compound  symmetry  system  method  remark  calculated band gap Eg [eV]  expt.
S2 Se2 Sn3 Te2  #156  at the lattice parameters of Pt3S2Se2Te2  HSE06+D3(BJ)  -  0.00  -
Hf1 Pt3 Se6 Te2  #156  -  HSE06+D3(BJ)  -  0.00  -
Ba1 P10 Si7  #1  -0.8% (001) biaxial strain  HSE  -  1.32  -
Ba1 O8 Pd4  #166  -  PBEsol+SOC  doubtful: a missing or small moment may come from starting with too little spin, or none  0.00  -
Nb3 Ta5  #123  -  BLYP  -  0.00  -
C1 In1 Nb1 Ti1  #164  at the lattice parameters of HfNbInC  r²SCAN  -  0.00  -
Cd2 Se1 Te1  #156  -  PBEsol+SOC  -  0.00  -
Cu2 Ge1 Hg1 Se2 Te2  #42  -  SG4  -  0.00  -
Fe1 Sm1 Sn1  #129  -  PBEsol+DMFT  4f levels left out  0.00  -
α-vanadia  -  shear strain of +0.75% between the [010] and [001] directions  GGA-PBEsol  -  1.75  unstrained V2O5 (Pmmn): band gap = 2.23 eV
Au2 Ge1 S2 Se2 Sr1  #1  -  HSE  doubtful: the cells may differ in a second way, such as a distortion that only some of them made, so their differences needn't come from the stated change  2.40  -
KrF2  I4/mmm  at 4 GPa  HSEsol+SOC  -  4.51  -